First-principles data

Ag (Fm-3m), Zn migration by the vacancy mechanism, path: the lowest for long-range travel, on Ag's site, paired with a vacancy of Ag / PBEsol (remark: a rival form or path lies close; this method missed its lab check) / migration volume (positive if pressure raises the barrier) 2.2 Å³ / slope of the migration barrier with tensile biaxial strain in the (111) plane (minimum over orientations) -24 meV/% / slope of the migration barrier with tensile biaxial strain in the (111) plane (maximum over orientations) -1 meV/% / slope of the migration barrier with tensile strain under uniaxial stress along [100] (minimum over orientations) -48 meV/% / slope of the migration barrier with tensile strain under uniaxial stress along [100] (maximum over orientations) 20 meV/%
bixbyite Y₂O₃, Si hopping between interstitial positions, path: the lowest for long-range travel, charge 0 / HSE06 (remark: a rival form or path lies close; not checked against measurements) / migration volume (positive if pressure raises the barrier) 1.3 Å³ / slope of the migration barrier with tensile biaxial strain in the (001) plane (minimum over orientations) -82 meV/% / slope of the migration barrier with tensile biaxial strain in the (001) plane (maximum over orientations) 54 meV/% / slope of the migration barrier with tensile strain under uniaxial stress along [110] (minimum over orientations) -61 meV/% / slope of the migration barrier with tensile strain under uniaxial stress along [110] (maximum over orientations) 52 meV/%